Calculated properties

Formula, Case, Method, Calculated VBM–CBM gap (at the transition state) [eV]
polar orthorhombic HfO2 with Ce substituting for 12.5% of the cations, "(001) film, 0% biaxial strain, one Hf28Ce4O64 SQS, lowest-barrier unconstrained switching path found, 32 f.u.", HSE06 on r2SCAN+rVV10 geometries, 4.0